PET-MAD-S 1.6 (machine-learned potential) run on orthorhombic K2LiInAs2 (potassium lithium indium arsenide) (Cmce, #64), (0 1 0) facet, 7.8 Å thick film finished: E_surf = 0.2 J m⁻²
r²SCAN run on TaW4Mo4 (I4/mmm), (100) surface, 4.7 Å film finished: mean nearest-neighbor separation = 2.635 Å, height difference between the highest and lowest nuclei in the film = 2.972 Å, shortest interatomic contact = 2.602 Å
PET-OMat-S (machine-learned potential) run on trigonal intermetallic MoRu5Co (P3m1, #156) finished: Voigt–Reuss–Hill shear modulus = 135.8 GPa, isotropic Young's modulus in the Voigt–Reuss–Hill (VRH) scheme = 347.2 GPa, elastic stiffness constant C11 = 443.7 GPa, elastic stiffness constant C12 = 174.8 GPa, elastic stiffness constant C13 = 157.2 GPa, elastic stiffness constant C33 = 484.2 GPa
HSE06 run on Fe3ZnC (Pm-3m), Ga substituting for Zn, 1 in 8 (remark: doubtful: the cells may differ in a second way, such as a distortion that only some of them made, so their differences needn't come from the stated change) finished: mean density of states in a window of roughly ±0.4 eV centred on EF = 0.298 states/eV per atom, spin polarization near EF = -38.76 %, total spin magnetic moment of the cell = 67.7 Bohr magnetons, maximum spin magnetic moment on a single atom = 3.108 Bohr magnetons
HSE06 run on orthorhombic intermetallic PtPd14Bi (Amm2, #38), neutral Pt-on-Pd antisite (site 7 of 7), relative to the pure elements, supercell of 32 atoms (remark: doubtful: it includes the strain energy of another functional's geometry) finished: E_f = 0.1 eV
LDA run on ZrTeS4 (C2/m), sheet, 1 layer (remark: doubtful: it includes the strain energy of another functional's geometry) finished: enthalpy of formation = -0.8 eV/atom
HSE06 run on monoclinic SrBiO2Br (P2_1/m, #11) finished: enthalpy of formation = -2.0 eV/atom
r²SCAN run on rhombohedral intermetallic NbMo6 (R-3, #148) finished: average volume per atom = 16 Å^3/atom
r2SCAN+rVV10 run on oP10-CrB4(0 0 1), 4.2 Å thick film finished: E_surf = 3.5 J m⁻²
vdW-DF2 run on monoclinic CoPtGe2 (cobalt platinum germanide) (P2_1/m, #11) finished: mean density of states in a window of roughly ±0.4 eV centred on EF = 0.337 states/eV per atom
r²SCAN run on hexagonal intermetallic ScPd6Sn2 (P-62m, #189) finished: average volume per atom = 17 Å^3/atom
PBEsol+U run on monoclinic Ba2MnO3 (barium manganese oxide) (C2/c, #15) (remark: not the ground state) finished: maximum spin magnetic moment on a single atom = 4.469 Bohr magnetons
MACE-MPA-0 (machine-learned potential) run on hexagonal intermetallic ScCuIn(10-10) (P-62m, #189), 6.3 Å thick film finished: E_surf = 1.2 J m⁻²
HSE06 run on rhombohedral intermetallic SrRuIr2Ga4 (R-3m, #166), Na at the Sr position, 1-in-4 replacement finished: mean density of states in a window of roughly ±0.4 eV centred on EF = 0.317 states/eV per atom
LDA run on tetragonal intermetallic Ca2Ir4ZnGa3 (P-4m2, #115), Al at the Ga position (5-fold site), x_Al = 6.67% finished: mean density of states in a window of roughly ±0.4 eV centred on EF = 0.402 states/eV per atom
HSE06 run on orthorhombic intermetallic Ba2SnBi2 (Immm, #71) finished: calculated band-gap energy = 0.0 eV
r²SCAN run on orthorhombic Zr3AlO (zirconium aluminum oxide) (Cmcm, #63), neutral H in an interstitial position, supercell size: 30 atoms finished: largest displacement magnitude among host-lattice atoms = 0.032 Å
SCAN+rVV10 run on Y2SSeH2 (P-3m1), neutral Se-on-S antisite, 54-atom cell, from the pure elements (remark: doubtful: it includes the strain energy of another functional's geometry) finished: E_f = 0.6 eV
HISS+SOC run on hexagonal TaNb2VN4 (tantalum niobium vanadium nitride) (P-6m2, #187), W at the vanadium position, 1-in-4 replacement finished: mean density of states in a window of roughly ±0.4 eV centred on EF = 0.094 states/eV per atom
PET-OMat-S (machine-learned potential) run on CsRbTeSe (P3m1), As substituting for Te, 1 in 9 finished: substitution energy E_sub = 1.4 eV
HSE06 run on orthorhombic Cd3ZnS2Te2 (Pmm2, #25) finished: calculated maximum bandgap in the neighbourhood of the Fermi energy = 1.395 eV, calculated energy gap between occupied and unoccupied states = 1.395 eV
PBEsol run on WFe2Ni (I-4m2), Ta substituting for W, 1 in 8 finished: a-axis lattice constant = 3.617 Å, cell length c = 7.143 Å, average bond length at the dopant site (12 nearest neighbors) = 2.573 Å, volume change per atom = 0.524 %
MACE-MPA-0 (machine-learned potential) run on chalcopyrite ZnSnAs2, Si at the As position, 1-in-16 replacement finished: substitution energy E_sub = 1.0 eV
MGGAC run on L12 FePd3 finished: maximum spin magnetic moment on a single atom = 3.528 Bohr magnetons [measured: ordered moment = 3 μB (Cu3Au (L1_2) type, ordered, for Fe, extrapolated to 0 K, neutron diffraction and magnetization)]